Computed values

At the r²SCAN with HSE06 band edges level, a silicon-on-gallium substitution in Cu2GaInO4 (#164) (under the most favorable growth conditions for the defect) shows a charge-state +1 formation energy (E_F at the VB maximum) of 1.20 eV and a charge-state 0 formation energy (E_F at the VB maximum) of 2.99 eV.
At the r²SCAN with HSE06 band edges level, a chlorine-on-oxygen substitution in bismuth platinate pyrochlore (48f position, fractional coordinates 0.42, 0.12, 0.12, with the compound's decomposition products as reservoirs) (remark: further charges may be stable) shows a charge-state +1 formation energy (E_F at the VB maximum) of 1.91 eV and a charge-state 0 formation energy (E_F at the VB maximum) of 3.40 eV.
According to r²SCAN with HSE06 band edges, a magnesium-on-aluminum substitution in Al3GaN4 (#31) (4b site (0.25, 0.33, 0.5), under growth conditions most favorable to the defect) (remark: further charges may be stable) has a charge-state 0 formation energy (E_F at the VB maximum) of 2.23 eV and a charge-state -1 formation energy (E_F at the VB maximum) of 3.14 eV.
According to r²SCAN+rVV10 with HSE06 band edges, a tantalum-on-molybdenum substitution in 3R-molybdenum ditelluride (under the most favorable growth conditions for the defect) has a charge-state 0 formation energy (E_F at the VB maximum) of 0.36 eV and a charge-state -1 formation energy (E_F at the VB maximum) of 0.44 eV.
According to r²SCAN with HSE06 band edges, a barium-on-potassium substitution in KP3Si2 (#15) (8f (0.17, 0.44, 0.43), growth conditions giving the lowest defect formation energy) (remark: further charges may be stable) has a charge-state +1 formation energy (E_F at the VB maximum) of -1.27 eV and a charge-state 0 formation energy (E_F at the VB maximum) of 0.37 eV.
At the r²SCAN with HSE06 band edges level, phosphorus on the germanium site in chalcopyrite cadmium germanium phosphide (under the most favorable growth conditions for the defect) shows a charge-state +1 formation energy (E_F at the VB maximum) of 0.00 eV, a charge-state 0 formation energy (E_F at the VB maximum) of 1.46 eV and a charge-state -1 formation energy (E_F at the VB maximum) of 2.95 eV.
At the r²SCAN+rVV10 with HSE06 band edges level, interstitial hydrogen in cesium bismuth bromide (Cs3Bi2Br9) (#164) (under the most favorable growth conditions for the defect) (remark: further charges may be stable) shows a charge-state +1 formation energy (E_F at the VB maximum) of 0.22 eV and a charge-state -1 formation energy (E_F at the VB maximum) of 3.79 eV.
According to r²SCAN with HSE06 band edges, a native aluminum interstitial in magnesium aluminum oxide (MgAl2O4) (#63) (under the most favorable growth conditions for the defect) (remark: further charges may be stable) has a charge-state +3 formation energy (E_F at the VB maximum) of -6.42 eV, a charge-state +2 formation energy (E_F at the VB maximum) of -1.31 eV and a charge-state +1 formation energy (E_F at the VB maximum) of 3.58 eV.